r2SCAN run on CdS2TeZn2 (space group Imm2, #44) finished: lattice constant a = 4.046 Å, lattice constant b = 12.45 Å, lattice constant c = 5.726 Å
HSE06 run on W3GeSi5 (space group I4mm), (110) surface, 4.6 Å film finished: calculated band gap = 0.00 eV